Calculated properties

Crystal; Symmetry; System; Method; Remark; Result
Sc₆IrTe₂; P6̄2m, No. 189; V_Te⁰, Te-rich chemical potentials; r2SCAN; -; defect formation energy without geometry optimisation 4.35 eV
calcium metatantalate; Pnma, No. 62; V_O⁰, Wyckoff position 8d at (0.02, 0.54, 0.27), in the O-rich limit; r2SCAN; -; "defect formation energy without geometry optimisation 6.62 eV; change in net magnetic moment 0.0 μB"
strontium tetraborate; Pmn2₁, No. 31; V_O⁰, 4b lattice site, (x, y, z) = (0.14, 0.73, 0.13), O-rich chemical potential limit; r2SCAN; -; "defect formation energy without geometry optimisation 6.96 eV; change in net magnetic moment 0.0 μB"
Na₅Tb₄Si₄O₁₆F; I4̄, No. 82; V_O⁰, 8g (0.2, 0.76, 0.07), oxygen-rich growth; r2SCAN; -; "defect formation energy without geometry optimisation 6.44 eV; net magnetic moment change without the 4f contribution 0.0 μB"
2H-carborundum; -; V_Si⁰, Si-rich chemical potentials; r2SCAN; -; "defect formation energy without geometry optimisation 8.39 eV; change in net magnetic moment 0.0 μB"
LiNbO3-type magnesium metastannate; -; V_O⁰, O-rich chemical potentials; r2SCAN; -; "defect formation energy without geometry optimisation 5.21 eV; change in net magnetic moment 0.0 μB"
chalcopyrite copper indium ditelluride; -; V_Te⁰, Te-rich chemical potentials; r2SCAN+rVV10; -; "defect formation energy without geometry optimisation 3.50 eV; change in net magnetic moment 0.0 μB"
dihafnium nitride; P3̄m1, No. 164; V_Hf⁰, Hf-rich chemical potentials; r2SCAN; -; defect formation energy without geometry optimisation 4.64 eV
ZrMoGe; Pnma; neutral Ge vacancy, Ge-rich; r2SCAN; -; "defect formation energy without geometry optimisation 4.02 eV; change in net magnetic moment 0.0 μB"
Hf₃Al₃C₅; P6₃/mmc, No. 194; V_C⁰, in the carbon-rich limit, 4e position at fractional coordinates 0, 0, 0.15; r2SCAN; -; defect formation energy without geometry optimisation 2.86 eV
anti-K2NiF4-type Ca₄Bi₂O; -; V_Ca⁰, 4c site (0, 0.5, 0), under Ca-rich conditions; r2SCAN+rVV10; -; "defect formation energy without geometry optimisation 4.30 eV; change in net magnetic moment 0.0 μB"
Ga2TeSe2; I41md; neutral Te vacancy, Te-rich; r2SCAN+rVV10; -; "defect formation energy without geometry optimisation 2.81 eV; change in net magnetic moment 0.0 μB"
Ni₃Sn₄; C2/m, No. 12; V_Sn⁰, 4i site at (0.17, 0, 0.81), Sn-rich conditions; r2SCAN; -; "defect formation energy without geometry optimisation 2.16 eV; change in net magnetic moment 0.0 μB"
iridium disulphide; Pnma, No. 62; V_S⁰, 4c site (0.49, 0.25, 0.72), under S-rich conditions; r2SCAN; -; "defect formation energy without geometry optimisation 2.54 eV; change in net magnetic moment 0.0 μB"
Eu2HoTaO6; P21/c; neutral Ho vacancy, Ho-rich; r2SCAN; -; defect formation energy without geometry optimisation 6.65 eV
WTe2; Pmn21; neutral W vacancy, site 2a at 0 0.59 0.49, W-rich; r2SCAN+rVV10; -; "defect formation energy without geometry optimisation 2.65 eV; change in net magnetic moment 0.0 μB"
Ba₅Si₂As; I4/mcm, No. 140; V_Ba⁰, 4c site (0, 0, 0), under Ba-rich conditions; r2SCAN; Another defect let the crystal relax to a form that is 6 meV per atom lower, so the crystal is unstable at 0 K, and these numbers are for the undistorted form; "defect formation energy without geometry optimisation 1.57 eV; change in net magnetic moment -1.2 μB"
Mn₁₁Ge₈; Pnma, No. 62; V_Mn⁰, 4c site (0.37, 0.25, 0.49), under Mn-rich conditions; r2SCAN; -; "defect formation energy without geometry optimisation 1.12 eV; change in net magnetic moment -2.8 μB"
Cu₂In₂Te₃S; C2, No. 5; V_Cu⁰, Cu-rich chemical potentials; r2SCAN+rVV10; -; defect formation energy without geometry optimisation 0.41 eV
TiW; Amm2; neutral Ti vacancy, site 4d at 0 0.23 0.74, Ti-rich; r2SCAN; -; "defect formation energy without geometry optimisation 3.43 eV; change in net magnetic moment 0.0 μB"
khatyrkite (copper dialuminide); -; V_Al⁰, Al-rich chemical potentials; r2SCAN; -; "defect formation energy without geometry optimisation 1.43 eV; change in net magnetic moment 0.0 μB"
Fe4Al3B2; P4/mmm; neutral B vacancy, B-rich; r2SCAN; -; "defect formation energy without geometry optimisation 2.17 eV; change in net magnetic moment 0.0 μB"
ordered Hg₀.₅Zn₀.₅Te; I4̄2d, No. 122; V_Hg⁰, Hg-rich chemical potentials; r2SCAN+rVV10; -; "defect formation energy without geometry optimisation 2.06 eV; change in net magnetic moment 0.0 μB"
Gd₂ReO₅; P4/n, No. 85; V_Gd⁰, Gd-rich chemical potentials; r2SCAN; -; "defect formation energy without geometry optimisation 13.13 eV; change in net magnetic moment 6 μB"
BaB₂Se₆; Cmce, No. 64; V_Ba⁰, Ba-rich chemical potentials; r2SCAN; -; defect formation energy without geometry optimisation 6.98 eV
In7AlSb8; F-43m; neutral Sb vacancy, site 16e at 0.88 0.88 0.88, Sb-rich; r2SCAN+rVV10; -; defect formation energy without geometry optimisation 3.21 eV
La₆Cu₂C; P2₁/c, No. 14; V_Cu⁰, Cu-rich chemical potentials; r2SCAN; -; defect formation energy without geometry optimisation 0.75 eV
Ba3V2O8; R-3m; neutral O vacancy, site 6c at 0 0 0.33, O-rich; r2SCAN; -; "defect formation energy without geometry optimisation 5.79 eV; change in net magnetic moment 0.0 μB"
CaRhSn₂; Cmcm, No. 63; V_Sn⁰, Sn-rich chemical potentials; r2SCAN; -; "defect formation energy without geometry optimisation 1.99 eV; change in net magnetic moment 0.0 μB"
Ca₂Ti₃O₈; C2/m, No. 12; V_O⁰, 4i site at (0.1, 0, 0.41), O-rich conditions; r2SCAN; -; defect formation energy without geometry optimisation 6.27 eV
beta-divanadium pentoxide; -; Vac_O⁰, in the oxygen-rich limit, 2e position at fractional coordinates 0.68, 0.25, 0.0; r2SCAN+rVV10; -; defect formation energy without geometry optimisation 3.37 eV
ordered NiGe₀.₁₂₅Si₀.₈₇₅; P1̄, No. 2; V_Ge⁰, Ge-rich chemical potentials; r2SCAN; -; "defect formation energy without geometry optimisation 1.58 eV; change in net magnetic moment 0.0 μB"